formula, system, theory, remark, segregation energy from a substitutional site in bulk W (negative if bound) [eV]
Si at the Σ9 (114)[1-10] symmetric tilt grain boundary in bcc W, "substituting on the most compressed W site, one solute atom per 0.85 nm²", DFT (r2SCAN), this method missed its lab check, -1.72